First-principles data

MgVPI (space group P4/mmm) / PBE / magnetic moment per atom: 0.0 μB/atom